Compound, Space group, System, Theory, Remark, Calculated band gap [eV]
MnCo3Fe2Ni2, "P-4m2, tetragonal", -, HSE06, not the ground state, 0.00
SrBi2SnO6, "R3, rhombohedral", "biaxial ε∥ = -0.8%, (10-10) plane", HSE06, "doubtful: the cells may differ in a second way, such as a distortion that only some of them made, so their differences needn't come from the stated change", 4.37